NbW<sub>2</sub>MoSe<sub>8</sub> (niobium tungsten molybdenum selenide) (Cm) by HSE06+D3(BJ) -> DOS near E<sub>F</sub> (about ±0.4 eV) 0.199 states/eV per atom
La-Pd-Ga compound LaPdGa<sub>5</sub> (P4/mmm), neutral V<sub>Ga</sub> (3-fold site), supercell of 28 atoms by HSE06 -> DOS near E<sub>F</sub> (about ±0.4 eV) 0.321 states/eV per atom
YSc<sub>4</sub>AlN<sub>6</sub> (yttrium scandium aluminum nitride) (C2/m), (100) slab, film thickness 14.2 Å by r2SCAN -> mean NN distance 2.117 angstrom, slab thickness d between the centres of the outermost atoms 12.65 angstrom, closest atom–atom distance 1.909 angstrom
Y-Ru-Ni compound Y<sub>3</sub>Ru<sub>2</sub>Ni (P4/mmm), (101) slab, film thickness 9.6 Å by r2SCAN -> mean NN distance 2.716 angstrom, slab thickness d between the centres of the outermost atoms 8.386 angstrom, closest atom–atom distance 2.613 angstrom
(001) AlSiP<sub>3</sub> surface (Pnma), film thickness 6.1 Å by PBEsol -> theoretical smallest direct gap 1.362 eV
Ca<sub>2</sub>Zn<sub>3</sub>Ge (calcium zinc germanide) (Pmc2<sub>1</sub>), (110) slab, film thickness 7.6 Å by HISS -> work function Φ 4.27 eV
ZrIrSb (zirconium iridium antimonide) (P-42m) by LDA -> enthalpy of formation -0.69 eV/atom
V15Ru (Pm-3m), neutral V vacancy (site 3 of 4), 32-atom cell, Ru-rich by PBEsol -> formation energy 2.79 eV
BaMnFeP<sub>2</sub> (barium manganese iron phosphide) (I-4m2), (100) slab, film thickness 7.6 Å by PBEsol+DMFT -> theoretical band gap 0.00 eV
NbNiAs (niobium nickel arsenide) (Pnma) by PBEsol -> volume 13.9 Å^3/atom
K3ZnF6 (I4/m), Ba substituting for K (8-fold site), 1 in 9 by r2SCAN+D3(BJ)-ATM+SOC -> DOS near E<sub>F</sub> (about ±0.4 eV) 0.526 states/eV per atom
Co-Ga compound Co<sub>3</sub>Ga (Fm-3m), Ir<sub>Co</sub> (next to 8 Co), 1/24 substitution by GAM (remark: doubtful) -> net μ<sub>spin</sub> per cell 36.75 μB